DFT results

rhombohedral AlF3(01-12) deposited on rutile-type CoF2(100) by r2SCAN+rVV10 with HSE06 band edges => VBO (film − the substrate) -3.52 eV, CBO (film − the substrate) 2.26 eV
chalcopyrite AgAlTe2(110) deposited on cubic InAs(110) by hybrid DFT (HSE06) (remark: not checked against measurements) => VBO (film − the substrate) -0.16 eV, CBO (film − the substrate) 1.52 eV
Si(111) with a TiOs overlayer by r2SCAN with HSE06 band edges (remark: this method failed its lab check) => Ec − EF at the interface 0.30 eV, EF − Ev at the interface 0.82 eV
film of largely disordered AlBe on Al2O3, with 4.5 interfacial O atoms per nm² by r2SCAN with HSE06 band edges (remark: a learned potential made the glass; doubtful) => EF − Ev at the interface 5.256 eV
rhombohedral perovskite LaCuO3(10-14)/cubic MgPd(110) interface by r2SCAN+rVV10 => ideal work of separation (W_sep) 3.42 J/m², smallest cross-interface atomic separation 1.91 Å, junction contact potential 1.80 eV
β-Al1.25In0.25Ga0.5O3/β-Al0.5Ga1.5O3 on β-Ga2O3(010) by a dielectric-dependent hybrid+SOC (remark: this method failed a lab check: barrier for holes) => VBO (first layer − the second layer) -0.200 eV
SiGe(100) with a Ti3Pd5 overlayer by DFT (r2SCAN) => γ_int 0.09 J/m²
Si(111) with a MoSi2 overlayer, with Se segregation by DFT (r2SCAN) => γ_int 1.58 J/m²
YPt2 on AlGaAs2(110) by r2SCAN with HSE06 band edges (remark: this method failed its lab check) => Ec − EF at the interface 0.91 eV, EF − Ev at the interface 0.83 eV
perovskite KTaO3(100) deposited on chalcopyrite MgGeP2(001) by r2SCAN+rVV10 with HSE06 band edges => VBO (film − the substrate) -1.02 eV, CBO (film − the substrate) 0.32 eV
bilayer VO(OH)2 by r2SCAN+rVV10 (remark: this method failed a lab check: normal stiffness) => normal stiffness Kn 258.7 GPa/nm
diamond(100) with a WIr overlayer by DFT (r2SCAN) => γ_int 3.67 J/m²